DFT results

[r2SCAN meta-GGA] CuNi4Rh3 in #123: formation energy per atom = 0.04 eV/atom
[PET-OMAD-S (machine-learned potential)] ordered Cd0.8Mg0.2Te in #119: formation energy per atom = -0.47 eV/atom
[DFT (PBEsol)] KLaTi2O6 in C2/m, +1% uniaxial strain along [010]: calculated band gap = 3.51 eV
[HISS+SOC] Ba3Li2Zn in P4/mmm: density of states within about 0.2 eV of the Fermi energy = 1.057 states/eV per atom
[r2SCAN meta-GGA] HgLi2SnTe4 in #121 (remark: doubtful): directionally averaged lattice thermal conductivity κL at 300 K = 1.644 W m-1 K-1, lattice thermal conductivity perpendicular to the c axis at 300 K = 1.864 W m-1 K-1
[r2SCAN meta-GGA] Al2CdSe3Te in #1: highest Γ-point phonon frequency of the simulation cell = 363.9 cm-1
[HSE06+D3(BJ)] S2Se4Sn3 in #156, +0.5% axial strain in the [0001] direction: V/N = 23.7 Å³ per atom
[DFT (PBEsol)] Mn2OsSi in #47, (100) in-plane biaxial strain of -1.2% (remark: doubtful): a-axis length = 2.926 Å, cell parameter along the b axis = 3.974 Å, c = 4.057 Å, density ρ = 11.55 g/cm3, average nearest-neighbor distance = 2.468 Å, shortest Os nearest-neighbour distance = 2.468 Å